Calculated properties

1. rhombohedral Sc3Pd4Ag (#166): hybrid DFT (HSE06) electronic density of states near the Fermi level (within about 0.4 eV) 0.470 states/eV per atom
2. trigonal ZrRhAs (#157), neutral missing rhodium atom, calculated in a cell of 27 atoms: DFT (r2SCAN) electronic density of states near the Fermi level (within about 0.4 eV) 0.481 states/eV per atom
3. rhombohedral Ru2CoCu4Al (#160), lead incorporated on the aluminum sublattice, site fraction 1/4: DFT (r2SCAN) electronic density of states near the Fermi level (within about 0.4 eV) 0.543 states/eV per atom, degree of spin polarisation around EF -8.05 %, total spin magnetic moment of the cell 13.97 Bohr magnetons, maximum spin magnetic moment on a single atom 2.143 Bohr magnetons
4. SrMg2Cu2Sn2 (R-3m), In substituting for Mg, 1 in 8: HISS (remark: doubtful: this method may have relaxed the cell to another structure than the given one) electronic density of states near the Fermi level (within about 0.4 eV) 0.181 states/eV per atom
5. trigonal IrAgCu2Al4 (#156), neutral aluminum-on-silver antisite, calculated in a cell of 32 atoms: hybrid DFT (HSE06) electronic density of states near the Fermi level (within about 0.4 eV) 0.194 states/eV per atom
6. Zr3AlC2 MAX phase: vdW-DF-cx electronic density of states near the Fermi level (within about 0.4 eV) 0.308 states/eV per atom
7. tetragonal Ta2Nb5 (#139), neutral missing niobium atom (site 3 of 3), calculated in a cell of 35 atoms: hybrid DFT (HSE06) electronic density of states near the Fermi level (within about 0.4 eV) 1.129 states/eV per atom
8. tetragonal Fe2B (I4/mcm), Pb substituting for Fe, 1 in 16: DFT (PBEsol) electronic density of states near the Fermi level (within about 0.4 eV) 0.835 states/eV per atom, degree of spin polarisation around EF -17.73 %, total spin magnetic moment of the cell 24.91 Bohr magnetons, maximum spin magnetic moment on a single atom 2.003 Bohr magnetons
9. monoclinic TaVMo8Si6 (#5), neutral vanadium-on-silicon antisite (next to 8 Mo and 2 Si), calculated in a cell of 32 atoms: DFT (r2SCAN) electronic density of states near the Fermi level (within about 0.4 eV) 0.650 states/eV per atom
10. tetragonal ScPd5Te (#123), chlorine incorporated on the tellurium sublattice, site fraction 1/4: DFT (r2SCAN) electronic density of states near the Fermi level (within about 0.4 eV) 0.372 states/eV per atom
11. D019 Ti3Sn, silver incorporated on the tin sublattice, dopant: Ag, 8.33%: DFT (r2SCAN) (remark: doubtful: the average over energy may be far from the value at the Fermi level itself, and can even change the other way) electronic density of states near the Fermi level (within about 0.4 eV) 1.083 states/eV per atom
12. monoclinic ordered Zr0.5Ti0.5Te2 (#10), bismuth incorporated on the zirconium sublattice, site fraction 1/4: vdW-DF3-opt1 electronic density of states near the Fermi level (within about 0.4 eV) 0.385 states/eV per atom